Rb2MnS2 (space group Ibam) was studied in r²SCAN+rVV10, where its rms displacement u$_{rms}$ of S along [100] at T = 298 K equals 0.151 angstrom, its r.m.s. amplitude of vibration of sulfur parallel to the b axis at 298 K equals 0.141 angstrom and its rms thermal displacement of S atoms parallel to c at 298 K equals 0.122 angstrom.